Crystal; Symmetry; System; Theory; Result; experiment
Mg3Cd5Sb8; P1; temperature: 900, bands: hse06, carriers: holes, doping: 19; AMSET without the carriers' screening of phonons (r2SCAN's bands fitted to HSE06's, with spin-orbit coupling); "μ_p at 900 K from AMSET 46 cm2/V·s; hole drift mobility along the second-best axis at T = 900 K from AMSET 36 cm2/V·s; relative contribution of polar optical phonons to hole scattering in the pure crystal at 900 K 97 %; 1/τ_POP (holes, pure crystal, 900 K) 86.6 per ps; AMSET-calculated mobility at 900 K for a hole concentration of 10¹⁹ cm⁻³ 42 cm2/V·s; σ (p = 10¹⁹ cm⁻³, 900 K, AMSET) 68 S/cm"; -
MgPdSn; R3̄m; (101̄1) face; r2SCAN meta-GGA; vacuum work function 3.86 eV; -
zinc blende magnesium sulfide; -; -; HSEsol; "calculated direct band gap 4.45 eV; crystal density 2.09 g/cm^3; energy relative to competing phases 64 meV/atom"; MgS (Fm-3m): density = 2.68 g/cm³ (pycnometry)
Al2WCN2; R3m; -; r2SCAN meta-GGA; K_0 259 GPa; -